Calculated properties

Formula, Symmetry, System, Method, ΔE_f [eV atom⁻¹], measured
Mg2Ni2Al, No. 139, -, GGA-PBEsol, -0.34, -
Na2HfPtSb2, No. 115, -, r2SCAN+rVV10, -0.63, -
titanium dichloride, No. 166, spin-unpolarized, HSE06+D3, -1.73, TiCl2 (P-3m1): formation enthalpy -513.8 kJ/mol (298 K)
Li3AlS3, No. 15, -, r2SCAN+rVV10, -1.48, -